First-principles data

At the HSE06 level, the P-P pair (P_{Si}–P_{Si}) in low quartz (SiO₂) (net spin 1 μB at charge -1 and 0 μB at charge -2, in a metastable form at charge -2) (remark: one charge is never the lowest (negative U); it has rearranged away from the named sites; one vibration describes it poorly; such values missed their lab check) shows a Huang Rhys factor (charge -1, from the geometry of charge -2) of 94, an effective phonon energy (charge -1, along the -1/-2 configuration coordinate) of 21 meV, a Huang Rhys factor (charge -2, from the geometry of charge -1) of 75, an effective phonon energy (charge -2, along the -1/-2 configuration coordinate) of 30 meV and an emission width at 0 K (hole capture at charge -2) of 0.54 eV.